DFT results

Within r2SCAN, Ag4C2SO5 in Pm is found to have a mean distance from O to its nearest neighbour of 1.275 Å and a mean distance from S to its nearest neighbour of 1.795 Å.

Within r2SCAN, La3CuGe3 in Imm2 is found to have a lattice constant a of 4.191 Å, a lattice constant b of 4.469 Å, a lattice constant c of 18.68 Å, a density of 6.626 g/cm³, a mean distance to the nearest neighbour of 2.751 Å and a shortest distance from Ge to its first shell of neighbours of 2.360 Å.

TiNb$_{2}$Mo$_{3}$ in #35 was studied in r2SCAN, where its lowest optical phonon at the zone centre (negative if imaginary) equals 64.96 cm⁻¹.

Within r2SCAN, Ga3NAs2 in I-4m2 (+1.5% biaxial strain in the (001) plane) is found to have a volume of 18.7 Å³ per atom.

Within r2SCAN, Mn9CoPt2 in P-3m1 (remark: not the ground state) is found to have a net moment of 2.75 μB per atom.

Within PBEsol, Zn6TiO8 in Fm-3m (+0.75% uniaxial strain along [111]) (remark: without LO-TO splitting) is found to have a top optical phonon of 610 cm⁻¹.

Within PBEsol, Cu$_{7}$AgP$_{4}$ in #215 is found to have a density of states within about 0.4 eV of the Fermi level of 0.395 states/eV per atom, a highest zone-centre vibration of the computed cell of 367.0 cm⁻¹ and an energy of mixing from Cu2P and Ag2P in the Fm-3m structure of 29.97 meV/atom.

Within PET-OMAD-S (machine-learned potential), Ca$_{4}$Zn in #87 is found to have a lowest optical phonon at the zone centre (negative if imaginary) of 81.16 cm⁻¹.

Within r2SCAN, Cs2SnTeO6 in R3 is found to have a density of 5.104 g/cm³, a mean distance to the nearest neighbour of 2.131 Å, a lattice constant a of 5.480 Å, a lattice constant c of 22.82 Å and a mean distance from the Cs site to its 6 nearest neighbours of 3.229 Å.

Experiment gives Co (P63/mmc) a saturation moment per atom of 1.72 μB (bulk). hcp cobalt in #194 was studied in LDA (VWN), where its net moment equals 1.54 μB per atom.

ZrSSe in #11 (+1.5% equibiaxial strain in (100)) was studied in rVV10, where its lowest optical phonon at the zone centre (negative if imaginary) equals 59.56 cm⁻¹.

BaCa$_{2}$SiO$_{5}$ in #111 was studied in PBEsol, where its theoretical band gap equals 2.40 eV.